Computed values

| formula | system | method | remark | Zn 1s binding energy shift in the initial-state approximation, relative to the Zn mean in the pristine film [eV] | Zn 1s binding energy shift in the initial-state approximation, relative to the same atom without the defect [eV] |
|---|---|---|---|---|---|
| amorphous InGaZnO4 | Zn atom (bonded to 5 O; 2.76 Å from the defect) at interstitial H (charge -1; as H on metal; nearest metals Zn at 1.7 Å, In at 1.8 Å, Zn at 2.8 Å, In at 2.8 Å and Ga at 2.9 Å) | r²SCAN | not checked against measurements; a learned potential made the glass; usually not the lowest form at this charge; without the cell's charged background, about 0.2 eV higher per unit of positive charge; with the core hole its sign may differ | -0.24 | -0.11 |